Simulation summary

Q: What does r2SCAN+U+rVV10 give for Rb3NaMnCl6 in R-3m, no. 166?
A: The average volume per atom is 31 Å³/atom.

Task: estimate the r2SCAN+rVV10 result for Rb2Pb2O5 in C2/m, no. 12.
Answer: magnetic moment per atom 0.0 Bohr magnetons per atom

Q: What does r2SCAN+rVV10 give for CsTcBr3 in P63/mmc (remark: the magnetic order is undecided)?
A: The largest atom-resolved magnetic moment is 0.16 μB, the magnetisation μ_0M is 0.02 T, the spin polarization ratio at the Fermi energy (absolute value) is 79 % and the energy of the lowest non-ferromagnetic order relative to the ferromagnetic state is -11 meV per magnetic atom.

Task: estimate the r2SCAN+rVV10 with independent particles and HSE06's gap, where absorption reaches 1 per μm result for KTlCl2 in P4/mmm, no. 123 (gap: HSE06, wavelength: 589, thickness: 500).
Answer: optical absorption edge taken at α = 1 μm⁻¹ 3.43 eV